Simulation summary

WC run on tetragonal BiCuSeO (P4/nmm), neutral Se vacancy, 32-atom cell, from the pure elements (remark: doubtful: it includes the strain energy of another functional's geometry) finished: formation energy = 2.66 eV
GGA-PBEsol run on Rb2MnS2 (Ibam), Ba substituting for Rb, 12.5% Ba finished: net spin magnetic moment per cell = 19 Bohr magnetons, maximum atom-resolved spin moment = 4.154 Bohr magnetons
GGA-PBE run on orthorhombic In3P2Sb (Imm2), (010) surface plane, 6.4 Å film finished: conduction band minimum below the vacuum level = 4.43 eV
GGA-PBE run on orthorhombic Ga2AlNAs2 (Imm2), (010) surface plane, 7.7 Å film finished: conduction band minimum below the vacuum level = 4.25 eV